First-principles data

compound	method	remark	result
P63/mmc NbSe2(0001) on P-3m1 CaMg2As2(0001)	r²SCAN+rVV10	this method failed a lab check: work of separation	work of separation 0.76 J m-2
single-layer WS₂–Ga₀.₇La₀.₃O₁.₅ interface	r²SCAN with hybrid band edges	a learned potential made the glass; this method failed its lab check	electron barrier height 1.283 eV; hole barrier height 1.693 eV
P6₃/mmc Dy(0001) deposited on F4̄3m GaSb(110)	r²SCAN+rVV10	this method failed a lab check: work of separation	work of separation 2.13 J m-2
F4̄3m CuI(110)/F4̄3m CdSe(110) interface	r²SCAN+rVV10	not checked against measurements	valence-band edge of the film above that of the substrate 1.23 eV; conduction-band edge of the film above that of the substrate 1.85 eV
F4̄3m InAs(110)/I4̄2d AgAlTe₂(110) interface	r²SCAN+rVV10 with dielectric-dependent hybrid r²SCAN band edges	not checked against measurements	valence-band edge of the film above that of the substrate 0.31 eV; conduction-band edge of the film above that of the substrate -1.69 eV
P6̄m2 ZrTe(101̄1) deposited on C2/c Nb₂O₅(100)	r²SCAN+rVV10	this method failed a lab check: work of separation	work of separation 2.30 J m-2
NiSi contact on ZnS(110)	r2SCAN meta-GGA	-	interfacial energy γ 1.60 J m-2
NiGe(011) (MnP type) with a Ti(0001) overlayer	r²SCAN+rVV10	this method failed its lab check	work of separation 3.82 J m-2; work of adhesion Wad (at most 2γ_metal) 3.82 J m-2; contact angle 54 °